Computed values

HSE06 on r²SCAN geometries gives an In atom (bonded to 4 O at 2.00 to 2.08 Å) in low-density amorphous InGaZnO4 (4.75 g/cm³) (sample 1, generated by quenching, no defect introduced) (remark: such values missed their lab check, which had only other elements; a learned potential made the glass) a ¹¹⁵In NQCC (C_Q) of -293 MHz.
r²SCAN ΔSCF on r²SCAN+rVV10 geometries gives a surface O atom (bonded to 3 Hf, and to O of the adsorbate; 1.3 Å below the adsorbate-free surface's top heavy atom) beside adsorbed atomic O on hydroxylated monoclinic HfO2(-111) surface (2.3 terminal OH/nm², 2.3 bridging OH/nm²) (surface concentration Γ = 0.76 nm⁻²) (remark: its lab check passed, but had no case like this) an initial-state component of the O 1s binding energy shift with respect to the substrate line of 2.03 eV.
PBEsol ΔSCF on HSE06 geometries predicts that an O atom (bonded to 1 H at 0.96 Å and 3 Hf at 2.13 to 2.64 Å; bonded to the added H; 2.9 Å into the amorphous HfO2 from the interface) at interstitial H (charge +1; 2.2 Å into the amorphous HfO2 from the interface) in a stack of HfO2/Si(001) stack (remark: atoms' shifts narrowly missed their lab check; one small model of the interface) has an O 1s core-level shift with respect to the mean binding energy in the interior of a-HfO2 without the defect of 1.57 eV, an initial-state component of the O 1s binding-energy shift, referenced to the average peak position inside the pristine a-HfO2 of 1.03 eV and an O 1s final-state shift, referenced to the mean peak position in the interior of the pristine amorphous HfO2 of 0.54 eV.
r²SCAN+rVV10 gives the reaction Ru(EtCp)2 → C14H17Ru* + H* (by C-H scission; Ru(EtCp)2 = bis(ethylcyclopentadienyl)ruthenium) at a full inhibitor layer of 1-hexyne (bound by BuCCH → C6H9* + ½ H2; 6.3 per nm²) on clean Ru(0001) surface (in-plane cell area 1.57 nm²) (remark: not checked against measurements; a surface atom is drawn up, over an unknown barrier; from a constrained structure, not a true saddle) an ETS − E(separated reactants) of 5.06 eV, an Ea from the adsorbed state of 5.66 eV and a shift of the transition-state energy by the inhibitor, inhibited less uninhibited surface, each at its best site of 7.35 eV.
HSE06 hybrid DFT gives C on Ca's site in CaF2 [Fm-3m] (remark: this charge state isn't settled) a nearest-neighbour C–F distance, charge state -2 of 1.32 Å, a Δr(C) from the lattice site, q = -2 of 1.84 Å, a nearest-neighbour C–F distance, charge state -3 of 1.79 Å and a Δr(C) from the lattice site, q = -3 of 2.18 Å.
r²SCAN-D4//PBE0-D3(BJ) predicts that the gas-phase reaction Mg(NEt2)2 + NH3 → Mg(NH2)(NEt2) + HNEt2 (remark: not checked against measurements) has a reaction enthalpy ΔHr at T = 298 K of 6.5 kJ/mol.
ωB97X-D3(BJ) gives gaseous AlH(NH3) (name: amminehydridoaluminium) a Hirshfeld partial charge on aluminum of -0.01 e, a q_Hirshfeld(terminal H on central Al) of -0.24 e and a Hirshfeld charge of the ammine ligand of 0.25 e.
optB88-vdW//rev-vdW-DF2 gives the surface reaction IrI(ads) → Ir(ads) + I(ads) on Ir(111) (remark: this method puts whole depositions too far uphill) a reaction energy for separately adsorbed reactants and products of 0.25 eV.
optB88-vdW//rev-vdW-DF2 predicts that the IrF6 + AlI2 → IrF5 + AlFI2 reaction with all species adsorbed on Al/Ir-terminated IrAl(110) (remark: this method puts whole depositions too far uphill; the surface itself rearranges) has a reaction energy for separately adsorbed reactants and products of -3.33 eV.
r²SCAN+rVV10 gives undoped tetragonal HfO2 (P42/nmc) with charge-uncompensated vacancies on 3.12% of O sites (Hf32O62 cell, energetically most favorable orientation of this phase when held to the polar phase's (111) plane at -2% equibiaxial strain) (remark: the tetragonal cell is distorted, and is tetragonal only on average) a crystallographic density of 10.322 g/cc and an effective polar vibrational mode frequency of 294 cm-1.
B3LYP-D4/C-PCM gives the first transition state in the aqueous cleavage of the B-O bond of B(OH)2-OSi(OH)3 (a cluster model of borosilicate glass) by acid hydrolysis with H3O⁺ (no further explicit waters, etchant at 1 mol/L, associative path; at this point: B-O forms) a distance between the central B and the leaving O of 1.493 Å, an imaginary frequency magnitude of 237 cm-1, a r(B–O, forming) of 1.974 Å and an entering group–reaction centre–leaving group angle of 94 degrees.
r2SCAN meta-GGA gives Bi on C's site in 3C-SiC [F-43m] (charge +1) a Bi-Si bond length (4 nearest Si atoms) of 2.35 Å and a Bi–Si bond-stretching force constant (4 nearest Si neighbours) of 17.4 eV/Å².
rev-vdW-DF2//r²SCAN+rVV10 predicts that W(110) + 10.6 Cl/nm² (adsorbed on the bare surface) (0.85 nm² slab cell) (remark: r2SCAN+rVV10 missed its lab check on level shifts) has an electronic work function of 5.13 eV and a ΔΦ relative to the unmodified surface of 0.13 eV.
HSE06 ΔSCF on r²SCAN+rVV10 geometries predicts that a surface N atom (bonded to H and 3 Ga; level with the adsorbate-free surface's top heavy atom) beside reacted HF (split into F (on Ga) and H (on N)) on bare GaN(10-10) (coverage 1.01 per nm²) (remark: its lab check passed, but had no case like this; other products may be lower) has a N 1s core ionization energy (relative to the vacuum level of the surface with no adsorbate, calibrated using one experimental peak) of 402.71 eV and a N 1s core-level shift with respect to the substrate line of 0.92 eV.
LAK on r²SCAN geometries gives sulfur-doped GaAs (F-43m) with a dopant concentration of 8.1×10²⁰ atoms/cm³ (3.7% of the arsenic replaced) (without spin-orbit coupling, periodic arrangement of neutral dopant atoms, undoped bulk r2SCAN cell dimensions) (remark: the same calculation in HSE06 missed its lab check; the sampled k-points may miss some valleys) a m*e,opt of 0.248 m0 and a ħω_p of 2.13 eV.
r²SCAN+rVV10 predicts that the reaction O-H* + MoO2Br2 → O-MoOBr2(OH)* on methylated amorphous SiO2 (a model of SiOCH), with 2.8 Si-CH3 and 1.4 OH per nm² (1.45 nm² cell) (remark: one patch of a glass that a learned potential made; the slab may have a lower form) has a length of the H-O bond created by the reaction, measured in the product of 0.96 Å and a length of the Mo-O bond created by the reaction, measured in the product of 1.86 Å.
TASK gives near-interfacial V_O defect with one N atom added, a-HfO2 on a-InGa3Zn2O8 (in the amorphous HfO2, 0.1 Å away from interface 2) (remark: one site in one model; a metastable level in HSE06; the glass itself may hold the carrier; the same calculation in HSE06 missed its lab check) a (0/-1) charge transition level above the VBM of amorphous InGa3Zn2O8 of 0.45 eV.
transition-state theory on rev-vdW-DF2//r²SCAN+rVV10 gives the reaction [C4H9O3P]H* + MoCl5 → [C4H9O3P]MoCl4* + HCl at a full inhibitor layer of butylphosphonic acid (bound by BuPO3H2 + OH* → PC4H10O3* + H2O; 5.4 per nm²) on a-Al2O3 (7.2 OH/nm²) (1.11 nm² supercell, gas pressure 10 Pa) (remark: not checked against measurements; from a constrained structure, not a true saddle; one patch of a glass that a learned potential made; the reference layer relaxed to a lower form; the slab has a lower form; the true top may be higher; with estimated vibrations) an Arrhenius activation energy of the reaction from the adsorbed state at 400 °C of 1.64 eV, a log10[k(400 °C)/s⁻¹] for the adsorbed precursor state reacting of -2.0 and a log10 of the probability of reaction per gas-surface collision at 400 °C of -16.1.
PBEsol + defect scattering theory predicts that Cl substituting for Si (Cl(Si)) in VSi2 [P6_222, No. 180] (remark: not checked against measurements; only the initial slope, as a whole at.% may add far less) has an isotropic average of the dilute-limit defect resistivity per at.% of 38.5 μΩ cm per at.%.
RPBE ΔSCF on r²SCAN+rVV10 geometries gives a surface Mo atom (bonded to 10 Mo, and to C and Al of the adsorbate; 0.1 Å above the adsorbate-free surface's top heavy atom) beside reacted AlEt3 (split into C4H10Al (on Mo) and C2H5 (on Mo)) on clean Mo(110) surface (surface concentration Γ = 0.89 nm⁻²) (remark: its lab check passed, but had no case like this; other products may be lower) a Mo 3d5/2 core-level binding energy (CLBE, Fermi-level reference, aligned to one measured peak) of 227.78 eV and a Mo 3d5/2 core-level shift with respect to the substrate line of -0.11 eV.
r²SCAN+rVV10 gives P42/nmc tetragonal Hf0.5Zr0.5O2, Ca on 3.12% of cation sites, compensating O vacancies on 1.56% of O sites (epitaxial constraint: polar phase (111), biaxial strain -3%, orientation of lowest energy for this phase, 1 SQS, Zr16Hf15CaO63) (remark: the tetragonal cell is distorted, and is tetragonal only on average) a volume/cation of 34.21 Å³ and a (σxx + σyy)/2 with z along the plane normal, tensile positive of -0.4 GPa.
HSE06 on r²SCAN geometries predicts that an O atom (bonded to 1 In and 2 Ga; to 2 In and 1 Ga without the defect; 2.91 Å from the defect) at an O vacancy holding one H (charge -1; as H on metal; the missing O was bonded to 3 In and 1 Ga; nearest metals In at 2.1 Å, Ga at 2.2 Å, In at 2.5 Å, In at 2.7 Å and In at 3.7 Å) in amorphous In-Ga oxide (In:Ga = 3:1) (remark: such values missed their lab check; a learned potential made the glass; it may ionize in a larger cell; metals trap two of the electrons, and in HSE06 such forms are almost never as stable as charge +1) has a NQCC C_Q for ¹⁷O of 4.31 MHz.
a collision-limit estimate on PBE0-D3(BJ) gives the gas-phase reaction InCl2I → InCl2 + I (remark: not checked against measurements) an upper limit of log10 k∞ (k∞ in s⁻¹) at 200 °C of -11.1, an upper limit of log10 k∞ (k∞ in s⁻¹) at 300 °C of -6.2 and an upper limit of log10 k∞ (k∞ in s⁻¹) at 400 °C of -2.8.
HSE06 (relaxed in HSE06) predicts that amorphous gallium zinc oxide (2:1 Ga:Zn) with one O replaced by N (at an O site with original Ga–O bond lengths of 1.89, 1.93 and 1.96 Å) (remark: a learned potential made the glass; not checked against measurements, and a related check on crystals missed; the RPA puts such levels lower in energy; one site in one model; includes a lasting rearrangement of the glass) has a (+1/−1) charge transition level below the CBM of 1.50 eV.